Calculated properties

Ge2As2O5 (P-3m1), on the lattice of Ge2Sb2O5
functional: rev-vdW-DF2
remark: doubtful
density of states within about 0.2 eV of the Fermi energy: 0.097 states/eV per atom

orthorhombic ScTaIn2As2 (F222, no. 22)
functional: PBEsol
density of states within about 0.2 eV of the Fermi energy: 0.467 states/eV per atom

CaCu5-type YNi5
functional: rev-vdW-DF2
density of states within about 0.2 eV of the Fermi energy: 1.024 states/eV per atom
spin polarization near EF: -20.38 %
maximum spin magnetic moment on a single atom: 0.319 μ_B

tetragonal Sr2TiNbO6 (P4/mmm, no. 123)
functional: WC
density of states within about 0.2 eV of the Fermi energy: 0.194 states/eV per atom

hexagonal ordered Si0.5Sn0.5 (P63/mmc, no. 194)
functional: optB88-vdW
density of states within about 0.2 eV of the Fermi energy: 0.552 states/eV per atom
average Fermi velocity: 10.04 10⁵ m/s
relative energy E_rel (reference: I-4m2 structure): 27.99 meV atom⁻¹

hexagonal CoAg (P-6m2, no. 187)
functional: LDA
density of states within about 0.2 eV of the Fermi energy: 1.339 states/eV per atom
average Fermi velocity: 2.585 10⁵ m/s
spin polarization near EF: -76.32 %
maximum spin magnetic moment on a single atom: 1.627 μ_B

beta-tin-type InSb, -0.8% biaxial strain in the (001) plane
functional: r2SCAN
density of states within about 0.2 eV of the Fermi energy: 0.386 states/eV per atom
average Fermi velocity: 12.41 10⁵ m/s
mean in-plane normal stress in the tension-positive convention: -1.048 GPa

cubic Mo (Im-3m, no. 229)
functional: optB86b-vdW
density of states within about 0.2 eV of the Fermi energy: 0.631 states/eV per atom
polycrystalline shear modulus in the Voigt-Reuss-Hill approximation: 120.9 GPa
Hill Young's modulus EH: 315.8 GPa
C11: 476.7 GPa
C12: 169.6 GPa
C44: 102.9 GPa
lab value: shear modulus = 125.6 GPa, Young's modulus = 325 GPa (bcc), C11 = 460 GPa (bcc, single crystal, 298 K), C12 = 176 GPa (single crystal, 293 K, ultrasonic), C44 = 110 GPa (bcc)

rhombohedral Mo3C2P (R32, no. 155), +2% biaxial strain in the (0001) plane
functional: r2SCAN
density of states within about 0.2 eV of the Fermi energy: 0.262 states/eV per atom

ScB3N4 (Imm2), on the lattice of AlB3N4
functional: r2SCAN+D3(BJ)
density of states within about 0.2 eV of the Fermi energy: 0.111 states/eV per atom

trigonal ordered W0.5Mo0.5N (P-3m1, no. 164)
functional: r2SCAN
density of states within about 0.2 eV of the Fermi energy: 0.415 states/eV per atom
average Fermi velocity: 7.710 10⁵ m/s

tetragonal Ba2MnFeO6 (P4/mmm, no. 123)
functional: PBEsol
density of states within about 0.2 eV of the Fermi energy: 0.340 states/eV per atom
spin polarization near EF: 49.64 %
maximum spin magnetic moment on a single atom: 2.843 μ_B

rhombohedral Pb5As (R32, no. 155), on the lattice of Pb5Sb
functional: PBE
density of states within about 0.2 eV of the Fermi energy: 0.585 states/eV per atom

AlB2-type TiB2 (P6/mmm)
functional: PW91
density of states within about 0.2 eV of the Fermi energy: 0.132 states/eV per atom

tetragonal Ti2CuAl (P4/mmm, no. 123)
functional: r2SCAN
density of states within about 0.2 eV of the Fermi energy: 0.540 states/eV per atom
average Fermi velocity: 4.388 10⁵ m/s
spin polarization near EF: 12.33 %
maximum spin magnetic moment on a single atom: 0.702 μ_B

trigonal Ba2HfSnTe6 (P-3m1, no. 164), at 3 GPa
functional: PBE
density of states within about 0.2 eV of the Fermi energy: 0.414 states/eV per atom